DFT results

NbCu7La8O24 (Pm-3m, No. 221)
functional: r2SCAN+U
ΔE_f: -2.44 eV/atom

Ca2MnTaO6 (P21/m)
functional: HSE06
ΔE_f: -2.84 eV/atom

Zr2GeSi (P-6m2, No. 187), spin polarisation off
functional: r2SCAN
ΔE_f: -0.44 eV/atom

Bi8NiAl7B16O48 (C2, No. 5)
functional: r2SCAN
ΔE_f: -2.37 eV/atom

CdPb3K8Cl16 (C2/m, No. 12)
functional: r2SCAN+rVV10
ΔE_f: -1.94 eV/atom

Mg8Hg8Cd16TeSe31 (Cm)
functional: HSEsol
ΔE_f: -0.78 eV/atom

Ti7ZrN8 (Fm-3m, No. 225)
functional: PBEsol
ΔE_f: -1.89 eV/atom

Sn3Se3S (P2_1/m, No. 11)
functional: r2SCAN+rVV10
ΔE_f: -0.45 eV/atom

BeCu2GeS4 (Pmn2_1, No. 31), spin polarisation off
functional: r2SCANh
ΔE_f: -0.64 eV/atom

Y4SbS2 (Cmcm, No. 63)
functional: r2SCAN
ΔE_f: -1.71 eV/atom

ThCoCl (R-3m, No. 166)
functional: r2SCAN+rVV10
ΔE_f: -1.15 eV/atom

SnTm4Se3 (I4/mmm, No. 139)
functional: r2SCAN
ΔE_f: -1.68 eV/atom

WAs2Te2O10 (C2/c, No. 15)
functional: r2SCAN+rVV10
ΔE_f: -1.39 eV/atom

TaSe2 (P63/mmc)
functional: vdW-DF-cx
ΔE_f: -0.82 eV/atom

CuAsTe (C2/m, No. 12)
functional: r2SCAN+rVV10
ΔE_f: 0.05 eV/atom

BiLiO3 (R-3, No. 148)
functional: HSE06
ΔE_f: -1.13 eV/atom